DFT results

formula & symmetry & functional & volume per atom [Å3/atom] \\
\hline
Sc2Au2Zn3 & C2/m & PET-OMAD-S (machine-learned potential) & 17.2 \\
AgCuAuI4 & C2 & DFT-r2SCAN & 33.5 \\
Y3NpSb4 & Pm-3m & DFT-PBEsol & 28.6 \\
Ba2AuN & R3m & DFT-PBEsol & 26.7 \\